Simulation summary

Crystal  Symmetry  Case  Theory  Remark  Result  experiment
Y3Pd2Cd4  C2/m  -  PET-OMAD-S (machine-learned potential)  -  shear modulus (Hill average) 26.52 GPa; Young's modulus (Hill average) 70.89 GPa; Poisson's ratio (Hill average) 0.337; longitudinal speed of sound in a polycrystal 3.718 km/s; transverse speed of sound in a polycrystal 1.845 km/s; elastic Debye temperature 220.0 K  -
Rb2FeSe2O6  R-3m  -  MACE-MPA-0 (machine-learned potential)  -  shear modulus (Hill average) 16.58 GPa; Young's modulus (Hill average) 44.59 GPa; elastic constant C11 85.72 GPa; elastic constant C12 54.09 GPa; elastic constant C13 23.17 GPa; elastic constant C33 70.58 GPa  -
Pd3Sn4  R-3m  -  PET-MAD-S 1.6 (machine-learned potential)  -  shear modulus (Hill average) 29.10 GPa; Young's modulus (Hill average) 79.13 GPa; elastic constant C11 119.1 GPa; elastic constant C12 81.36 GPa; elastic constant C13 75.58 GPa; elastic constant C33 143.0 GPa  -
Al7Sb5As2  R3m  -  MACE-MPA-0 (machine-learned potential)  -  shear modulus (Hill average) 25.71 GPa; Young's modulus (Hill average) 67.06 GPa; elastic constant C11 94.65 GPa; elastic constant C12 38.38 GPa; elastic constant C13 35.56 GPa; elastic constant C33 105.7 GPa  -
Pb3CdTe4  R-3m  -  GFN1-xTB (tight binding)  -  shear modulus (Hill average) 27.62 GPa; Young's modulus (Hill average) 74.00 GPa; elastic constant C11 116.2 GPa; elastic constant C12 48.35 GPa; elastic constant C13 67.25 GPa; elastic constant C33 93.64 GPa  -
Cu4CoAl5  P4/mmm  -  SevenNet-0 (machine-learned potential)  doubtful: it relaxed to a cell whose proportions differ from the given one's by over 8%  shear modulus (Hill average) 28.71 GPa; Young's modulus (Hill average) 79.98 GPa; elastic constant C11 164.9 GPa; elastic constant C12 114.8 GPa; elastic constant C13 111.5 GPa; elastic constant C33 129.7 GPa  -
Cu4Ag3Sn3  P3m1  -  MACE-MPA-0 (machine-learned potential)  -  shear modulus (Hill average) 7.34 GPa; Young's modulus (Hill average) 21.25 GPa; elastic constant C11 73.09 GPa; elastic constant C12 71.59 GPa; elastic constant C13 54.48 GPa; elastic constant C33 95.88 GPa  -
PuAl2  Cmmm  -  PET-OMat-S (machine-learned potential)  doubtful: it relaxed to a cell whose proportions differ from the given one's by over 8%  shear modulus (Hill average) 56.11 GPa; Young's modulus (Hill average) 129.0 GPa; Poisson's ratio (Hill average) 0.149; longitudinal speed of sound in a polycrystal 4.099 km/s; transverse speed of sound in a polycrystal 2.632 km/s; elastic Debye temperature 315.1 K  -
CaMgPF  P4/nmm  -  rev-vdW-DF2  -  shear modulus (Hill average) 30.48 GPa; Young's modulus (Hill average) 77.95 GPa; elastic constant C11 127.7 GPa; elastic constant C12 22.16 GPa; elastic constant C13 36.37 GPa  -
fluorite-type MgF2  Fm-3m  -  PBEsol  -  shear modulus (Hill average) 39.74 GPa; Young's modulus (Hill average) 106.8 GPa; elastic constant C11 281.9 GPa; elastic constant C12 30.29 GPa; elastic constant C44 13.53 GPa  MgF2 (P42/mnm): shear modulus 54.5 GPa (polycrystal), Young's modulus 137 GPa
CaLa2O4  Fd-3m  -  MACE-MPA-0+D3(BJ) (machine-learned potential)  -  shear modulus (Hill average) 38.42 GPa; Young's modulus (Hill average) 100.9 GPa; elastic constant C11 132.5 GPa; elastic constant C12 68.82 GPa; elastic constant C44 43.54 GPa; Poisson's ratio (Hill average) 0.313  -
ordered Ag5AuAl0.5In1.5  Pmmm  -  MACE-MPA-0 (machine-learned potential)  -  shear modulus (Hill average) 19.33 GPa; Young's modulus (Hill average) 53.65 GPa; Poisson's ratio (Hill average) 0.388; longitudinal speed of sound in a polycrystal 3.195 km/s; transverse speed of sound in a polycrystal 1.368 km/s; elastic Debye temperature 173.9 K  -
Cu8AgAu  P2/m  -  EAM (force field)  -  shear modulus (Hill average) 23.19 GPa; Young's modulus (Hill average) 65.46 GPa; Poisson's ratio (Hill average) 0.411; longitudinal speed of sound in a polycrystal 3.875 km/s; transverse speed of sound in a polycrystal 1.506 km/s; elastic Debye temperature 215.1 K  -
NiVSb2  P63/mmc  -  MACE-MPA-0 (machine-learned potential)  -  shear modulus (Hill average) 38.59 GPa; Young's modulus (Hill average) 101.2 GPa; elastic constant C11 117.5 GPa; elastic constant C12 63.31 GPa; elastic constant C13 75.44 GPa; elastic constant C33 151.0 GPa  -
CuTlSe2  P-4m2  -  r2SCAN  -  shear modulus (Hill average) 18.66 GPa; Young's modulus (Hill average) 50.10 GPa; elastic constant C11 83.08 GPa; elastic constant C12 30.94 GPa; elastic constant C13 46.12 GPa; elastic constant C33 65.91 GPa  -
Na2TiN2  P-3m1  at the lattice parameters of Cu2TiN2  HISS  doubtful: the result may have an error that comes from the set-up or the analysis  shear modulus (Hill average) 78.62 GPa; Young's modulus (Hill average) 198.6 GPa; elastic constant C11 416.8 GPa; elastic constant C12 170.4 GPa; elastic constant C13 89.54 GPa; elastic constant C33 98.32 GPa  -
U2PtC2  I4/mmm  -  r2SCAN  doubtful  shear modulus (Hill average) 69.09 GPa; Young's modulus (Hill average) 180.6 GPa; elastic constant C11 228.5 GPa; elastic constant C12 119.0 GPa; elastic constant C13 86.96 GPa; elastic constant C33 380.1 GPa  -
ordered FeSi0.5Ge0.5  P21  -  PET-OMat-S (machine-learned potential)  -  shear modulus (Hill average) 107.9 GPa; Young's modulus (Hill average) 268.8 GPa; Poisson's ratio (Hill average) 0.245; longitudinal speed of sound in a polycrystal 6.536 km/s; transverse speed of sound in a polycrystal 3.797 km/s; elastic Debye temperature 551.3 K  -
Hf2VCr2N5  R3m  -  SevenNet-l3i5 (machine-learned potential)  -  shear modulus (Hill average) 57.03 GPa; Young's modulus (Hill average) 157.8 GPa; elastic constant C11 363.2 GPa; elastic constant C12 269.5 GPa; elastic constant C13 153.8 GPa; elastic constant C33 252.3 GPa  -
Ir7In  Fm-3m  -  BLYP  -  shear modulus (Hill average) 127.2 GPa; Young's modulus (Hill average) 327.7 GPa; elastic constant C11 379.4 GPa; elastic constant C12 196.1 GPa; elastic constant C44 158.5 GPa; Poisson's ratio (Hill average) 0.288  -
Sr2PtNiO6  R-3  -  SevenNet-l3i5 (machine-learned potential)  -  shear modulus (Hill average) 31.81 GPa; Young's modulus (Hill average) 88.31 GPa; elastic constant C11 183.6 GPa; elastic constant C12 132.7 GPa; elastic constant C13 95.76 GPa; elastic constant C33 175.4 GPa  -
Cu3PtZn  C2/c  -  PET-OMat-S (machine-learned potential)  -  shear modulus (Hill average) 39.31 GPa; Young's modulus (Hill average) 108.3 GPa; Poisson's ratio (Hill average) 0.378; longitudinal speed of sound in a polycrystal 4.187 km/s; transverse speed of sound in a polycrystal 1.855 km/s; elastic Debye temperature 264.3 K  -
Ti3Ru2Cu  I4/mmm  67% unlike-species pairs, I4/mmm ordering  PET-OMAD-S (machine-learned potential)  -  shear modulus (Hill average) 58.55 GPa; Young's modulus (Hill average) 158.3 GPa; highest zone-centre vibration of the computed cell 303.6 cm⁻¹; energy relative to the P4/mmm order 15.92 meV/atom; Poisson's ratio (Hill average) 0.351; longitudinal speed of sound in a polycrystal 5.644 km/s  -
ordered Cs0.5Rb0.5HgSb0.5P0.5  P-3m1  -  AM05  -  shear modulus (Hill average) 16.40 GPa; Young's modulus (Hill average) 41.09 GPa; elastic constant C11 71.49 GPa; elastic constant C12 29.53 GPa; elastic constant C13 11.09 GPa; elastic constant C33 31.63 GPa  -